Simulation summary

crystal; space group; theory; remark; result
BaAcMnO₄; I4mm, tetragonal; r2SCAN+U; -; "bare Drude plasma energy 1.95 eV; minimum unscreened ħω_p over polarizations 0.42 eV; energy of the lowest plasmon mode 1.74 eV; extent of the optically clear region above the plasmon energy 3.21 eV; opaque-surface solar absorptance α_sol 78 %; daylight transmission at 10 nm thickness 89 %"
Ba₂Ca₂Ni₃C₅; C2/m, monoclinic; DFT-r2SCAN; metallic, and in good metals electrons carry most of the heat; "bulk modulus divided by modulus of rigidity 2.93; vl 4.77 km s⁻¹; speed of sound (transverse waves) 2.31 km s⁻¹; average elastic wave velocity vm 2.60 km s⁻¹; ΘD 295 K; minimum lattice thermal conductivity 0.76 W/mK"